With B3LYP-D4/C-PCM with no outer waters, we obtain for [B(C<sub>4</sub>H<sub>4</sub>O<sub>6</sub>)(OH)] in aqueous solution (trigonal planar, singlet, ligand bound by 2 alcohol O, protonated at carboxyl O ×2; ligand, in any protonation state: L-tartrate) an O–H bond length for the most positively charged H of 0.977 Å, a ZPE correction of 297.8 kJ mol⁻¹ and a co-ordination number of the boron centre of 3.

Calculations on gaseous Y(SMe)3⁺ (doublet, cation of: tris(methanethiolato)yttrium) with ωB97X-D3(BJ) yield a shortest center-to-ligand Y-S distance of 2.454 Å, a longest center-to-ligand Y–S distance of 2.568 Å, a smallest S–Y–S bond angle of 68 deg and a θ<sub>max</sub>(S–Y–S) of 131 deg.

With rev-vdW-DF2//r²SCAN+rVV10, we obtain for the reaction [C4H9S]* + Ru(chd)(CO)3 → [C4H9S]Ru(chd)(CO)2* + CO (Ru(chd)(CO)3 = tricarbonyl(1,3-cyclohexadiene)ruthenium) at a full inhibitor layer of butanethiol (bound by BuSH → C4H9S* + ½ H2; 5.6 per nm²) on clean TiN(100) (lateral cell area: 1.78 nm²) (remark: not checked against measurements; from a constrained structure, not a true saddle; the reference layer relaxed to a lower form) an E<sub>TS</sub> relative to the separated reactants of 5.62 eV.

Calculations on the HF/monoclinic ZrO<sub>2</sub>(-111) adsorption system, bare surface (coverage 0.75 per nm², reacted: split into F (on Zr) and H (on O), 1 F-H bond opened) with r²SCAN+rVV10 (remark: not checked against measurements; other products may be lower) yield a reactive adsorption energy relative to the gas-phase molecule (negative = exothermic) of -2.10 eV.

Calculations on the aqueous conversion of [Ag(C2H4NO2)(H2O)3] (distorted seesaw, singlet, ligand bound by 1 amine N) to [Ag(C2H4NO2)(H2O)2] (T-shaped, singlet, ligand bound by 1 amine N) (balanced by liquid water; ligand, in any protonation state: glycinate) with r²SCAN-D4/SMD//B3LYP-D4 with no outer waters (remark: not checked against measurements) yield a standard Gibbs energy change at 25 °C of 2.3 kJ mol⁻¹.

Calculations on a surface Al atom (bonded to 4 O, and to C of the adsorbate; 1.6 Å below the adsorbate-free surface's top heavy atom) beside intact adsorbed MgCp2 on amorphous Al<sub>2</sub>O<sub>3</sub> with a surface OH density of 7.2 nm⁻² (adsorbate coverage of 0.90 per nm²) with r²SCAN on r²SCAN+rVV10 geometries (remark: one small patch, and a learned potential made the glass; the surface is metastable, as it has a lower form; partly dissociated, with a bond stretched by over 18%; a bond of the surface opens) yield a ground-state Bader charge of Al of 2.47 e and a Q<sub>Bader</sub> of Al (final state, incl. core-hole charge) of 2.72 e.

With HSE06, we obtain for Ge on Si's site next to a vacancy of Si in diamond cubic Si (Fd-3m) (charge +1, spin 1/2, about Cs symmetry, nucleus: Si with 4 Si at 2.35 to 2.36 Å, 3.84 Å from the atom with the most spin, mean of 2 alike) (remark: sensitive to the k-mesh) a spin density integrated over the atom's Voronoi cell of 0.036 electrons, a local s-channel spin population (PAW-sphere projection) of 0.003 electrons, an integrated p spin density inside the atomic PAW sphere of 0.013 electrons and a d contribution to the site's PAW-sphere spin magnetisation of 0.001 electrons.

With r²SCAN on r²SCAN+rVV10 geometries, we obtain for the reaction Si-O + H2O → Si-OH + H-O of one molecule with one Si-O bond in amorphous phosphosilicate with a 1:8 phosphorus-to-silicon atom ratio (represented by Si<sub>32</sub>P<sub>4</sub>O<sub>74</sub>) (breaking one 1.62 Å bond, chosen for its low saddle-point energy, between an attacked Si with 4 O ligands and a leaving O linking 2 Si at an angle of 132°) (remark: not checked against measurements; the glass is a bond-switching model) a reactant complex energy with respect to the isolated molecule and the empty glass of -0.43 eV.